First-principles data

Task: estimate the PET-OMat-S+D3(BJ) (machine-learned potential) result for monoclinic CdMg₂I₆ (space group C2/m, No. 12).
Answer: formation energy per atom -1.20 eV/atom